[r2SCAN] In₃GaP₄ in Pm, sulfur atom occupying a phosphorus lattice site (site 3 of 4), 1 in 16: unit cell dimension a = 6.722 Å, unit-cell parameter b = 4.101 Å, cell length c = 7.093 Å, average distance from the dopant site to its 4 nearest neighbors = 2.616 Å, relative change in volume per atom = 0.549 %